First-principles data

10-cation-layer free-standing (110) slab of NaCl-type AlN (Fm-3m), 5 adsorbed H2O per face in a 2×2 cell (46 Å²)
functional: one-shot HSE06 on r2SCAN+rVV10 orbitals and geometries
remark: not checked against measurements; some molecules are loosely bound and turn easily; sensitive to the arrangement of H
ionisation potential shift relative to the clean slab (measured from the bulk valence band maximum, averaged over the two faces): -2.58 eV

polar o-phase (Pca21) ZrO2 (011) film with 8 layers of metal ions and vacuum on both sides, polarization along c, H2O adsorbed on both sides, 2 per side per 38 Å² surface cell
functional: one-shot HSE06 on r2SCAN+rVV10 orbitals and geometries
remark: not checked against measurements; the bare film is only metastable; it may have no barrier to the lower form; sensitive to the arrangement of H; only metastable
ionisation potential shift relative to the clean slab (measured from the bulk valence band maximum, averaged over the two faces): -0.30 eV